Al2Cu2IrPdZr2 (space group P-4m2, tetragonal) was studied in r²SCAN, where its absorption cross section per unit volume of a small sphere in water from 400 to 700 nm equals 13 μm²/μm³ and its absorption cross section per unit volume of a small sphere in water from 700 to 1350 nm equals 5.6 μm²/μm³.
Within r²SCAN, Sr2RhPdAl6 (space group R-3m) is found to have a ρλ figure of merit along the worst transport axis of 30.9 ×10⁻¹⁶ Ω m².
ScVSi (space group P4/nmm) was studied in r²SCAN, where its absolute value of the nuclear quadrupole coupling constant of vanadium equals 0.933 MHz, its highest V NQR frequency equals 0.200 MHz, its electric field gradient V_zz at Si equals -0.48 ×10²¹ V/m² and its asymmetry parameter η of the Si EFG tensor equals 0.00.
Within r2SCAN+U, NaNiO4Pd (space group Imma, orthorhombic) is found to have an atomic volume of 11.3 Å3/atom.
Within r²SCAN, AgCu3Ga4La2 (space group P-4m2, tetragonal) is found to have a La 5d partial density of states at the Fermi level per eV per La atom of 1.08, a La 4f partial density of states at the Fermi level per eV per La atom of 0.094, a Cu 3d partial density of states at the Fermi level per eV per Cu atom of 0.16, an Ag 4d partial density of states at the Fermi level per eV per Ag atom of 0.10, a Ga 4s partial density of states at the Fermi level per eV per Ga atom of 0.043 and a Ga 4p partial density of states at the Fermi level per eV per Ga atom of 0.63.
BaIn2Ir2 (space group I4/mmm, tetragonal) was studied in r²SCAN, where its density of states at the Fermi level equals 0.46 per eV per atom.
Br5ClCs2Sn (space group I4mm, tetragonal) was studied in r2SCAN+rVV10, where its splitting of the top two valence bands equals 0.06 eV.
Al2Au6Ge (space group C2/m, monoclinic) was studied in r²SCAN, where its atomic volume equals 18.1 Å3/atom.
MgRhSn3 (space group C2/m, monoclinic) was studied in r²SCAN, where its interband ε_2 at 0.5 eV equals 65, its interband ε_2 at 0.75 eV equals 50, its interband ε_2 at 1 eV equals 50, its interband ε_2 at 1.25 eV equals 38, its interband ε_2 at 1.5 eV equals 28 and its interband ε_2 at 2 eV equals 25.
CuLi2O8W2 (space group P-1, triclinic) was studied in r2SCAN+U, where its average atomic basin volume of lithium from Bader analysis equals 3.0 Å^3, its average atomic basin volume of copper from Bader analysis equals 9.3 Å^3, its average atomic basin volume of tungsten from Bader analysis equals 8.9 Å^3 and its average atomic basin volume of oxygen from Bader analysis equals 13.2 Å^3.
Within r²SCAN, HfMnRh2 (space group Fm-3m) is found to have a logarithmic volume derivative of the magnetic moment of 0.33 and a hydrostatic bulk modulus of 187 GPa.
Within r²SCAN, Ga12TiY3 (space group P4/mmm, tetragonal) is found to have an absorption cross section per unit volume of a small sphere in water from 400 to 700 nm of 11 μm²/μm³ and an absorption cross section per unit volume of a small sphere in water from 700 to 1350 nm of 3.9 μm²/μm³.
Cs2F6Pd (space group Fm-3m, cubic) was studied in r²SCAN, where its bulk elastic modulus equals 18 GPa.
Hf2RuZr (space group P4/mmm, tetragonal) was studied in r²SCAN, where its electric field gradient V_zz at Hf equals 3.33 ×10²¹ V/m², its asymmetry parameter η of the Hf EFG tensor equals 0.00, its absolute value of the nuclear quadrupole coupling constant of hafnium equals 271 MHz, its highest Hf NQR frequency equals 58.1 MHz, its electric field gradient V_zz at Zr equals 2.36 ×10²¹ V/m² and its asymmetry parameter η of the Zr EFG tensor equals 0.00.
Within r²SCAN, Ti2Ir3Al2 (space group R-3m) is found to have an average atomic basin volume of titanium from Bader analysis of 9.9 Å^3, an average atomic basin volume of iridium from Bader analysis of 26.1 Å^3 and an average atomic basin volume of aluminum from Bader analysis of 5.3 Å^3.
Within r2SCAN+rVV10, ClCs3I2 (space group P-3m1, trigonal) is found to have a ΔE_hull of 49 meV/atom, a cohesion energy of 3.03 eV per atom, a theoretical density of 3.75 g/cc and a formation energy per atom including spin-orbit coupling of -1.925 eV per atom.